{"compound": "Sc4C5", "space_group": "Pbam, no. 55", "method": "DFT (r2SCAN)", "⟨ε2^inter⟩ (800–2500 nm)": 12}
{"compound": "NbW6Mo", "space_group": "Cmmm, no. 65", "method": "DFT (r2SCAN)", "⟨ε2^inter⟩ (800–2500 nm)": 26}
{"compound": "La2Cu3AuGe4", "space_group": "P-4m2, no. 115", "method": "DFT (r2SCAN)", "⟨ε2^inter⟩ (800–2500 nm)": 33}
{"compound": "La3Pt2Zn2Ge4", "space_group": "Immm, no. 71", "method": "DFT (r2SCAN)", "⟨ε2^inter⟩ (800–2500 nm)": 25}
{"compound": "ZrFeGa", "space_group": "Imma", "method": "DFT (r2SCAN)", "⟨ε2^inter⟩ (800–2500 nm)": 36}
{"compound": "ordered MnGa0.5Al0.5", "space_group": "Pmmm, no. 47", "method": "DFT (r2SCAN)", "⟨ε2^inter⟩ (800–2500 nm)": 34}
{"compound": "LaNbGe", "space_group": "P4/nmm", "method": "DFT (r2SCAN)", "⟨ε2^inter⟩ (800–2500 nm)": 18}
{"compound": "V2Ru3Ir3", "space_group": "P-6m2", "method": "DFT (r2SCAN)", "⟨ε2^inter⟩ (800–2500 nm)": 56}